DFT results

HPbSeCl in C2/m
functional: r²SCAN+rVV10
shortest distance from Pb to its first shell of neighbours: 2.760 Å
longest distance from Pb to its first shell of neighbours: 2.905 Å

Pb2Ti3O8 in C2/m
functional: r²SCAN
shortest distance from Pb to its first shell of neighbours: 2.293 Å
longest distance from Pb to its first shell of neighbours: 2.347 Å

Pb3Sn3SeS5 in Cm
functional: HSE06
shortest distance from Pb to its first shell of neighbours: 2.786 Å
longest distance from Pb to its first shell of neighbours: 2.791 Å

PbHfO3 in R3m, at 5 GPa
functional: HSE06
remark: doubtful: two programs disagree under PBEsol
shortest distance from Pb to its first shell of neighbours: 2.439 Å
longest distance from Pb to its first shell of neighbours: 2.439 Å